1. α-cristobalite SiO$_2$(101) surface with 4.9 single silanol groups per nm², C atom (in C9H23Al2O2; bonded to 3 H and C; one of 4 alike) of the adsorbed product of the step O-SiMe3* + [AlMe2(OiPr)]2 → O-Al2Me3(OiPr)2* + SiMe4 (earlier: SiMe3(NMe2) binds at O-H and loses NMe2 as HNMe2), at a coverage of 0.61/nm²: PBEsol ΔSCF on r2SCAN+rVV10 geometries (remark: its lab check passed, but had no case like this; the product may have lower forms) BE(C 1s) relative to E$_{vac}$ of the surface prior to adsorption (single-line experimental calibration) 290.33 eV
2. [Cu(C$_2$H$_3$O$_2$)(H$_2$O)$_5$]⁺(aq) + C$_2$H$_3$O$_2$⁻(aq) ⇌ [Cu(C$_2$H$_3$O$_2$)$_2$(H$_2$O)$_3$](aq) + 2 H$_2$O, ligand, in any protonation state: acetate: ωB97M-V/SMD//B3LYP-D4 with 12 explicit outer waters (remark: this method missed its lab check; the method's mean absolute error on like measurements is 1.8 log units) binding constant expressed as log10 K at 25 °C 2.3, ΔG°_rxn(25 °C) -13.1 kJ mol⁻¹
3. the reaction CH3NH2* → CH2NH2* + H* on Ru(10-15): RPBE//rev-vdW-DF2 (remark: not checked against measurements) ΔE of reaction with adsorbates at infinite separation -0.27 eV
4. single Rh adatom at an A-type step on Rh(111) with 50% Si in the edge row, at every other site: transition-state theory on PBEsol (remark: the same calculation in r2SCAN+rVV10 missed its lab check on barriers; the adatom is metastable, as it's lower once it enters or rearranges the surface; the added element's arrangement is assumed; the prefactor is assumed, and may be tenfold off) push-out rate per path for descending the step at 25 °C 6e+10 s⁻¹